Calculated properties

Q: What does r²SCAN+rVV10 give for a 5-layer stack of WSe2 in AbA BcB AbA BcB CbC stacking (sites lettered from the bottom, anions in capitals)?
A: The a (constrained to the monolayer lattice constant aML) is 3.303 Å.

Task: estimate the rev-vdW-DF2 result for CH3F on 1 ML fcc-site H preadsorbed on Ru(0001) (adsorbed as the whole molecule, 0.99 per square nanometre) (remark: not checked against measurements).
Answer: adsorption energy (negative if bound) -0.17 eV

Q: What does rev-vdW-DF2 give for an isolated W atom on bare Si(100) with tilted surface dimers in p(2×2) order (remark: the same calculation in r2SCAN+rVV10 missed its lab check on metal adatoms; it lies within the top layers, so is no ordinary adatom)?
A: The ΔE_ads from the free atom (negative = exothermic) is -6.281 eV.

Task: estimate the optB88-vdW//rev-vdW-DF2 result for breakdown of CCCHCO already adsorbed on cobalt (0001) into CHCC* and CO* (remark: not checked against measurements).
Answer: reaction energy at infinite separation of the adsorbed species -0.30 eV

Task: estimate the rev-vdW-DF2 result for the reaction Ir(CH2CHCH2)3* + O* → Ir(CH2CHCH2)2(CH2CHCH)* + OH* on Ir(111) (remark: this method puts whole depositions too far uphill).
Answer: reaction energy at infinite separation of the adsorbed species -2.51 eV

Task: estimate the optB88-vdW//rev-vdW-DF2 result for SiCl/PtSi(011), Si-terminated (axes b < a < c) (periodic surface cell of 1.58 square nanometres) (remark: not checked against measurements; lies above a mixture of thinner and denser layers in rev-vdW-DF2).
Answer: mean formation energy per adsorbate at 5.1 per nm², referenced to SiH4(g), HCl(g) and H2(g) -1.28 eV

Q: What does rev-vdW-DF2 give for P_S defect in a free-standing 1T-PtS2 monolayer (remark: such values missed their lab check)?
A: The (0/+) defect level above the top of the valence band is 0.04 eV, the donor ionization energy (0/+) is 1.72 eV, the CTL (+1/0) w.r.t. vacuum is -6.52 eV, the acceptor ionization energy (-/0) is 1.06 eV, the (-/0) defect level below the bottom of the conduction band is 0.70 eV and the CTL (0/-1) w.r.t. vacuum is -5.50 eV.

Q: What does r²SCAN molecular dynamics give for one impact of a neutral 48 eV Ar atom on (0001) face of graphite (incident along the normal, aimed at a point 0.1 Å from the highest C atom, on a line that passes 0.10 Å from C at the top and 1.36 Å from C at the top, slab at 0 K, depths below the host's highest atom, negative above it) (remark: one trajectory, not a mean)?
A: The projectile kinetic energy at 0.9 fs is 48.03 eV, the projectile kinetic energy at 5.1 fs is 47.79 eV, the projectile kinetic energy at 9.4 fs is 45.64 eV, the projectile kinetic energy at 14 fs is 36.06 eV, the projectile kinetic energy at 18.3 fs is 18.37 eV and the projectile kinetic energy at 20.5 fs is 9.83 eV.

Q: What does HSE06 ΔSCF on r²SCAN+rVV10 geometries give for a C atom (bonded to 3 H and N) of intact adsorbed HNEtMe on OH-terminated amorphous Al2O3 (7.2 OH nm⁻²) (adsorbate coverage of 0.90 per nm²) (remark: one small patch, and a learned potential made the glass; the surface is metastable, as it has a lower form)?
A: The C 1s XPS binding energy referred to the vacuum level of the surface before adsorption and calibrated to a single measured peak is 291.41 eV.

Q: What does ωB97X-D3(BJ) give for gaseous IrCp(CO)(PMe3)⁻ (doublet, anion of: carbonyl(cyclopentadienyl)(trimethylphosphine)iridium) (remark: the ion is at best metastable)?
A: The minimum center–ligand bond length r(Ir–C) is 1.824 Å, the longest centre–ligand distance r_max(Ir–C) is 2.947 Å, the Ir–P interatomic distance is 2.177 Å, the ∠C–Ir–Cp is 138 degrees, the C–Ir–P angle is 96 degrees and the θ(Cp-Ir-P) is 126 degrees.

Task: estimate the LAK on r²SCAN geometries result for an In atom (bonded to 5 O and 1 H; to 6 O without the defect; 2.34 Å from the defect) at an O vacancy holding one H (charge +1; as H on metal; the missing O was bonded to 3 In and 1 Zn; nearest metals Zn at 1.8 Å, In at 2.2 Å, In at 2.3 Å, In at 2.5 Å and Zn at 3.0 Å) in amorphous InGaZnO4 (remark: such values missed their lab check, which had only other elements; a learned potential made the glass).
Answer: quadrupole coupling constant C_Q of ¹¹⁵In -221 MHz

Q: What does ωB97X-D3(BJ) give for the transition state of the gas-phase abstraction Ni(acac)2 + CH3 → Ni(CH3C(O)CHC(CH2)O)(acac) + CH4 (quartet path; acac: acetylacetonate)?
A: The modulus of the imaginary frequency ω‡ is 1654 1/cm, the total Hirshfeld charge of the reactant 1 fragment is -0.02 e and the net spin population (α − β) on the first reactant moiety is 2.46.

Task: estimate the LDA on rescaled PBEsol geometries result for a kink in the B step (close-packed, with a triangular microfacet) on the (111) surface of copper in Fm-3m, no. 225 (derived from the unreconstructed high-index (17 19 9) face with one kink every 11.4 Å and 7.3 Å wide terraces) (remark: the same calculation in r2SCAN+rVV10 missed its lab check; not converged with the slab's thickness or the k-mesh).
Answer: energy cost of forming a single kink 159 meV, average distance between independent, thermally generated kinks as estimated at 25 °C 62 nm, average distance between independent, thermally generated kinks as estimated at 200 °C 6.5 nm and average distance between independent, thermally generated kinks as estimated at 400 °C 2.2 nm

Task: estimate the HSE06 (partly with r²SCAN force constants) + T-matrix and Boltzmann transport result for substitutional tantalum on the hafnium site in baddeleyite-type hafnium oxide (+1 charge state, 1 × 10²⁰ defects per cm³, excluding scattering by free carriers, isotropic average) (remark: the same calculation in r2SCAN missed its lab check on dopants that give free carriers; the change in the bonds probably reaches beyond the atoms calculated; the host's anharmonic force constants fit less well than usual).
Answer: phonon thermal conductivity at room temperature with the defect's mass mismatch but unchanged force constants 13.1 W m⁻¹ K⁻¹

Q: What does transition-state theory on rev-vdW-DF2//r²SCAN+rVV10 give for the reaction N-H* + Ru(C6H6)(chd) → N-Ru(C6H6)(chd·H)* (Ru(C6H6)(chd) = (benzene)(1,3-cyclohexadiene)ruthenium) at a full inhibitor layer of acetylacetone (enol) (bound by Hacac + NH2* → C5H7O2* + NH3; 3.4 per nm²) on a-Si3N4 surface bearing 4.3 NH2 groups and 4.3 NH groups per nm² (10 Pa gas pressure, 1.16 nm² cell) (remark: not checked against measurements; from a constrained structure, not a true saddle; its edge-sharing tetrahedra may be unusually reactive; one patch of a glass that a learned potential made; the slab has a lower form; with estimated vibrations)?
A: The log10 k_fwd (k_fwd in s⁻¹, adsorbed reactant) at 250 °C is -45.4.

Task: estimate the LDA result for an anatase cell of 16 TiO2 units with Mg occupying 1 of the Ti sites and 1 of the interstitial sites (most stable configuration found, fully relaxed cell, orthorhombic Pmm2, parent anatase axes with a ≤ b) (remark: the same calculation in PBEsol on the r2SCAN+rVV10 structure missed its lab check).
Answer: clamped-ion permittivity ε∞,a 6.54, high-frequency relative permittivity ε∞ in the b direction 6.38 and clamped-ion dielectric constant in the c direction 5.93

Q: What does rev-vdW-DF2 give for Si-terminated NiSi2(111) slab with adsorbed cyclo[CH2CH2CH2CHCH] (remark: this method missed its lab check)?
A: The adsorption energy E_ads (negative = bound) is -1.23 eV and the formation energy relative to CH4(g) and H2(g) is 3.58 eV.

Task: estimate the r²SCAN result for cleavage on the (100) plane of TiO2 in P42/mnm (rutile-type structure, cut between atomic planes 0.50 Å apart, with O outermost on both sides) (remark: not checked against measurements).
Answer: ideal work of separation to form two surfaces relaxed with (1×1) periodicity 1.856 J/m2, unrelaxed cleavage energy (total for both faces) 3.54 J/m2, ideal cleavage strength (rigid separation) 27.1 GPa, crack opening at the maximum of the traction–separation curve 0.51 Å and rigid W_sep per broken bond 1.50 eV

Task: estimate the ωB97M-V//ωB97X-D3(BJ) result for the gas-phase dissociative electron attachment e⁻ + Pt(CO)2(NCMe) → Pt(CO)2⁻ + MeCN (NCMe: acetonitrile) (remark: not checked against measurements).
Answer: reaction threshold energy from thermochemistry at 0 K -0.46 eV

Task: estimate the HSE06 on r²SCAN geometries result for an H atom (of a hydroxyl; nearest O at 1.002 and 1.73 Å; its O has Zn at 2.03 Å (which has 4 O), Zn at 2.11 Å (5 O), In at 2.28 Å (5 O)) at interstitial H (charge +1; as a hydroxyl; nearest metals Zn at 2.4 Å, Zn at 2.5 Å, Zn at 2.7 Å, Ga at 2.9 Å and In at 2.9 Å) in amorphous In-Ga-Zn-O (In:Ga:Zn = 1:3:6) (remark: such values missed their lab check, which had only other elements; a learned potential made the glass).
Answer: ²H quadrupole coupling constant C_Q 0.193 MHz and electric field gradient asymmetry parameter 0.04

Task: estimate the ωB97M-V/SMD//B3LYP-D4 result for the first transition state in the aqueous cleavage of the Si-O bond of Si(OH)2F-OSiH3 (a cluster model of SiO2) by acid hydrolysis with H3O⁺ (3 further explicit waters, etchant at 1 mol/L, associative path; at this point: Si-O forms).
Answer: Wiberg bond index of the Si–O bond to the leaving group 0.72, IAO-derived charge of the silicon center 1.97 e, intrinsic atomic orbital (IAO) charge of the departing oxygen -1.02 e and forming-bond Si–O Wiberg index 0.22

Task: estimate the rev-vdW-DF2 result for Co(CH3C(O)CHC(CH2)O)(ads) on CoSi(100) terminated by a mixed Co/Si layer (remark: this method missed its lab check).
Answer: energy of formation from Co(s), CH4(g), H2O(g) and H2(g) 4.64 eV

Q: What does HSE06 + Boltzmann transport with a constant relaxation time give for body-centered cubic strontium (r²SCAN geometry) (remark: the same calculation in r2SCAN missed its lab check on Hall coefficients for a constant mean free path)?
A: The normal Hall coefficient at 295 K (low field, negative for n-type conduction) is 9.78 ×10⁻¹⁰ m³/C.

Q: What does a mean-field microkinetic model on optB88-vdW//rev-vdW-DF2 (worse than guessing on published processes) give for thermal ALD of Mo on Mo(110) from Mo(CH2CHCH2)Cp(CO)2, then O2, then CH3OH (doses: 10 Pa for 2 s then 100 Pa for 10 s then 100 Pa for 10 s, with 5 s purges) (remark: this model missed its lab check; the precursor already loosens a ligand as it lands; the model has no sink for the precursor's carbon, so any that stays limits growth; saturation is unsure, as dense layers rebuild the surface; self-limited growth, with solid MoO2 favoured; not yet steady)?
A: The net Mo growth per cycle at 100 °C is 0.23 atoms/nm².